orthorhombic Hg3BeSeTe3 (Pmm2)
functional: HSE06
theoretical E_g: 0.57 eV

hexagonal Ti6SeO5 (P-62m), biaxial ε_∥ = +2%, (10-10) plane
functional: HSE06
theoretical E_g: 0.00 eV

triclinic CsHgBiBr3Cl3 (P1)
functional: AM05
CBM effective mass: 1.13 mₑ

Ba6SrCa2Zn3 (Cmm2)
functional: PBEsol
remark: without LO-TO splitting
maximum zone-center phonon frequency (no LO-TO splitting): 142 cm^-1

trigonal Rb2PdF6 (P-3m1)
functional: PBEsol
static relative permittivity: 6.8

orthorhombic HfIrCu (Cmcm)
functional: vdW-DF3-opt1
average volume per atom: 15.8 Å³ per atom

trigonal Fe2Co3Si (P-3m1)
functional: PBEsol
lowest Γ-point phonon frequency excluding acoustic modes (imaginary reported as negative): 175.3 cm^-1

Y2InGe (Amm2), on the lattice of La2InGe
functional: HSE03+SOC
N(E) within ~0.2 eV of E_F: 0.629 states/eV per atom
mean Fermi velocity ⟨v_F⟩: 3.894 10⁵ m/s